Computed values

Formula  Space group  Theory  Remark  Mixing energy relative to CaMg2Sb2 and BaMg2Sb2 in the P-3m1 structure [meV atom⁻¹]
BaCa2Mg6Sb6  P-31m  revM06  doubtful: it includes the strain energy of another functional's geometry  17.72